According to r2SCAN+SOC, the (1 0 0) face of Zr$_{4}$PtCu intermetallic in I422 (13.3 Å film) has a DOS near E$_{F}$ (about ±0.2 eV) of 1.096 states/eV per atom.
According to rev-vdW-DF2, HfTa$_{6}$Mo$_{2}$ intermetallic in C2/m has a DOS near E$_{F}$ (about ±0.2 eV) of 1.003 states/eV per atom.
At the r2SCAN meta-GGA level, the (0 0 1) face of Hf$_{2}$Ta$_{3}$ intermetallic in C2/m (8.7 Å film) shows a DOS near E$_{F}$ (about ±0.2 eV) of 1.071 states/eV per atom.
At the r2SCAN meta-GGA level, the (1 1 0) face of Ti$_{2}$Ta$_{2}$NbRu$_{5}$ intermetallic in P4/mmm (8.6 Å film) shows a DOS near E$_{F}$ (about ±0.2 eV) of 0.650 states/eV per atom.
According to GGA-PBEsol, the (1 0 0) face of Y$_{3}$Co intermetallic in Pnma (10.3 Å film) has a DOS near E$_{F}$ (about ±0.2 eV) of 1.150 states/eV per atom.
At the HSE06 hybrid DFT level, the (0 0 1) face of Ni$_{2}$Al$_{5}$ intermetallic in C2/c (13.2 Å film) shows a DOS near E$_{F}$ (about ±0.2 eV) of 0.315 states/eV per atom.
According to GGA-PBEsol, the (0 1 0) face of scandium hafnium nitride Sc$_{4}$HfN$_{5}$ in Immm (6.7 Å film) has a DOS near E$_{F}$ (about ±0.2 eV) of 0.170 states/eV per atom.
At the HSE06 hybrid DFT level, the (11-20) surface of MgScIr2Ga2 in P-3m1 (8.7 Å film) (remark: doubtful) shows a DOS near E$_{F}$ (about ±0.2 eV) of 0.333 states/eV per atom.
At the r2SCAN meta-GGA level, the (10$\bar{1}$0) face of WRu$_{5}$ intermetallic in P$\bar{6}$2m (8.2 Å film) shows a DOS near E$_{F}$ (about ±0.2 eV) of 1.225 states/eV per atom.
At the r2SCAN meta-GGA level, the hafnium titanium silicide HfTiSi in P$\bar{6}$2m shows a DOS near E$_{F}$ (about ±0.2 eV) of 0.458 states/eV per atom.
At the HSE12 level, a (100) film of technetium phosphide Tc$_{2}$P$_{3}$ (about 10 Å thick) shows a DOS near E$_{F}$ (about ±0.2 eV) of 0.309 states/eV per atom.
According to GGA-PBEsol, the (11$\bar{2}$0) face of titanium niobium carbide TiNbC in R3m (6.2 Å film) has a DOS near E$_{F}$ (about ±0.2 eV) of 1.018 states/eV per atom.